crystal; case; method; remark; result
AlCpCl2 adsorbed on Al/Sc-terminated Al3Sc(111); -; optB88-vdW//rev-vdW-DF2; "the same calculation in rev-vdW-DF2 missed its lab check on binding energies; some starts fell apart, so it may be short-lived"; "harmonic ΔG_ads at 200 °C, 10 Pa -0.76 eV; harmonic ΔG_ads at 300 °C, 10 Pa -0.49 eV; harmonic ΔG_ads at 400 °C, 10 Pa -0.24 eV"
amorphous In-Ga-Zn-O (In:Ga:Zn = 1:3:2); "O atom (bonded to 1 In and 2 Ga; 3.17 Å from the defect) at interstitial H (charge +1; as a hydroxyl; nearest metals Zn at 2.5 Å, In at 2.7 Å, Zn at 2.8 Å, Ga at 3.0 Å and Zn at 3.0 Å)"; DFT-r2SCAN; "such values missed their lab check; a learned potential made the glass"; "¹⁷O C_Q 5.15 MHz; asymmetry ηQ of the quadrupole coupling tensor 0.29"